Simulation summary

Calculations on alpha-iron with DFT (LDA) yield a Debye temperature Θ_D from the average sound velocity of 551.5 K. Experiment gives Fe (Im-3m) a Debye temperature of 457 K (calorimetric, from low-temperature heat capacity).
With DFT-PBE, we obtain for Zn₃STe₂ [P3m1] a Debye temperature Θ_D from the average sound velocity of 241.3 K.
Calculations on Pb₃SnTi₂O₉ [P4mm] with DFT-PBE yield a Debye temperature Θ_D from the average sound velocity of 282.7 K.
With DFT-PBE, we obtain for ScAlO3 [R3c] a Debye temperature Θ_D from the average sound velocity of 764.7 K.
Calculations on CdHgZn2S4 [P3m1] with DFT-PBE yield a Debye temperature Θ_D from the average sound velocity of 241.5 K.
With MACE-MPA-0 (machine-learned potential), we obtain for MnFePd [Fmm2] a Debye temperature Θ_D from the average sound velocity of 339.9 K.
With DFT-PBE, we obtain for marcasite-type osmium diphosphide a Debye temperature Θ_D from the average sound velocity of 547.2 K.
With DFT-PBEsol, we obtain for YAlN₂ [R3̄m] a Debye temperature Θ_D from the average sound velocity of 646.1 K.
Calculations on ordered Ta₀.₅Nb₀.₅N [P6̄m2] with r2SCAN+D3(BJ)-ATM yield a Debye temperature Θ_D from the average sound velocity of 660.1 K.
Calculations on Co [Fm-3m] with DFT-PBEsol yield a Debye temperature Θ_D from the average sound velocity of 544.9 K. Experiment gives it a Debye temperature of 410 K (cubic).
With DFT-PBE, we obtain for Ti2AgCu [P4mm] a Debye temperature Θ_D from the average sound velocity of 370.0 K.
With PET-MAD-S 1.6 (machine-learned potential), we obtain for Ga₂NP [Pmc2₁] a Debye temperature Θ_D from the average sound velocity of 496.1 K.